First-principles data

the reaction CHCHCH* → CHCHC* + H* on N/Ti-terminated TiN(100) | rev-vdW-DF2 (remark: this method missed its lab check) | activation barrier from the adsorbed reactant 1.15 eV
amorphous indium zinc oxide with an atomic In:Zn ratio of 5:1, O atom (bonded to 3 In and 1 Zn; 3.74 Å from the defect) at interstitial H (charge -1; as a hydroxyl; nearest metals Zn at 2.1 Å, In at 2.5 Å, In at 2.5 Å, In at 2.6 Å and In at 3.2 Å) | r²SCAN (remark: not checked against measurements; a learned potential made the glass; it may ionize in a larger cell; metals trap two of the electrons, and in HSE06 such forms are almost never as stable as charge +1; without the cell's charged background, about 0.2 eV higher per unit of positive charge; with the core hole its sign may differ) | initial-state O 1s binding-energy shift (relative to its element's mean in the defect-free film) -0.41 eV | initial-state O 1s binding-energy shift (relative to the same atom without the defect) -0.05 eV
CuAu-I Ga₀.₅Al₀.₅As, Sn-for-As substitution (SnAs), chemically ordered alloy, elemental reservoirs (Δμ_i = 0 for all species) | r2SCAN with HSE06 band edges (remark: not checked against measurements) | formation energy with Fermi level in mid gap 2.13 eV | most stable charge with Fermi level in mid gap -1 e
adsorbed Au atom on suspended monolayer SnS with the puckered, black-phosphorus-like structure | r2SCAN+rVV10 (remark: such values missed their lab check) | transition level above valence band (+1/0) 0.73 eV | transition level below conduction band (+1/0) 1.14 eV | transition level relative to the vacuum level (+1/0) -4.23 eV | transition level above valence band (0/-1) 1.11 eV | transition level below conduction band (0/-1) 0.76 eV | transition level relative to the vacuum level (0/-1) -3.84 eV